Simulation summary

A Zn atom (bonded to 4 O; 2.48 Å from the defect) at an O vacancy holding two H (charge +2; as one H on metal and a hydroxyl; the missing O was bonded to 2 In and 2 Ga; nearest metals Ga at 1.8 Å, In at 2.0 Å, Ga at 2.4 Å, In at 2.6 Å and In at 3.7 Å) in a-InGaZnO4 model prepared by cooling at 270 K/ps was studied in HSE06 on r2SCAN geometries (remark: such values missed their lab check; a learned potential made the glass; the sign means little, as η is near 1), where its C_Q(⁶⁷Zn) equals -41.9 MHz.